DFT results

- amorphous In-Ga-Zn-O (In:Ga:Zn = 3:2:1), O atom (bonded to 2 In, 1 Ga and 1 Zn; 3.47 Å from the defect) at an O vacancy holding one H (charge -1; as H on metal; the missing O was bonded to 2 In, 1 Ga and 1 Zn; nearest metals Ga at 1.9 Å, Zn at 2.1 Å, In at 2.2 Å, In at 2.4 Å and In at 3.6 Å): LAK on r2SCAN geometries (remark: such values missed their lab check; a learned potential made the glass; it may ionize in a larger cell; metals trap two of the electrons, and in HSE06 such forms are almost never as stable as charge +1) quadrupole coupling C_Q of ¹⁷O 2.29 MHz
- the aqueous cleavage of the Hf-O bond of Hf(OH)3-OSi(OH)3 (a cluster model of a silicate of Hf) by HCl, 3 further explicit waters, etchant at 1 mol/L, its parts already together, a path on which the metal first binds the new group: ωB97M-V/C-PCM//B3LYP-D4 (remark: this method missed its lab check; the change with temperature is unreliable; the metal has fewer neighbors than in many solids, so may react far more easily than its film; the metal may hold too few waters; ωB97M-V's barriers on metals are below measured ones; forms with a further bridge, which can be much lower, were left out) log10 of the Eyring rate per bond in s⁻¹ (80 °C, 1 mol/L of preassociated etchant) 3.1
- (10-10) face of GaN, capped with one F per top-layer Ga and one H per top-layer N, after adsorbing 4.1 HF per nm², 0.99 nm² cell: r2SCAN+rVV10 (remark: a rebuilt layer, which a real surface needn't reach) mean Bader charge (added F bonded to 2 Ga) -0.76 e, mean F-Ga bond length (added F bonded to 2 Ga) 1.960 Å
- B-Nb2O5 in C2/c, Fe on Nb's site: r2SCAN with HSE06 band edges (remark: a charge may not be stable; such peaks were too low in GaN; this method missed its lab check on levels) emission peak if radiative (electron capture at charge 0) 1.36 eV
- amorphous Ga-Zn oxide (Ga:Zn = 5:1), Zn atom (bonded to 4 O at 1.92 to 2.00 Å), defect-free, quenched sample 5: LAK on r2SCAN geometries (remark: such values missed their lab check; a learned potential made the glass; the sign means little, as η is near 1) quadrupole coupling C_Q of ⁶⁷Zn -13.0 MHz
- Ta at the coincidence interface of Cu(111) with Ta-terminated trigonal Ta2N(0001), one solute atom per 0.72 nm², matched at 13:9 surface cells, rotated by 13.9°, Ta2N strained by -1.2% and -1.2%: RPBE (remark: the same calculation in r2SCAN missed its lab check; an idealized interface, with no sites tried inside the Ta2N; the conductor would break within itself first) Rice-Wang change in the work of separation per solute atom (negative if embrittling) (solute on the Ta2N fracture surface) 1.02 eV
- Si–Si cleavage step in silicon wet etching by aqueous OH⁻ with N(CH3)4⁺ (cluster model Si(SiH3)3-SiH3), 3 further explicit waters, etchant at 1 mol/L, its parts already together, associative path: LC-ωPBE-D3(BJ)/SMD//B3LYP-D4 (remark: this method missed its lab check; the change with temperature is unreliable) log10 of the Eyring rate per bond in s⁻¹ (80 °C, 1 mol/L of preassociated etchant) -0.2
- threefold-coordinated Si atom bonded to two Si and one O, close to the Al2O3/Si(001) interface, 0.6 Å into the Si from interface 2, the lower (001) face of Si against Al2O3, total charge 0, reaction: Si-H + HF → Si-F + H2: r2SCAN+rVV10 (remark: one path at one site in one model; not checked against measurements) energy of the initial state relative to the neutral passivated site alone and HF in the gas -0.13 eV, energy of the final state relative to the neutral passivated site alone and HF in the gas -1.32 eV, reaction energy from separated reactants to separated products -1.41 eV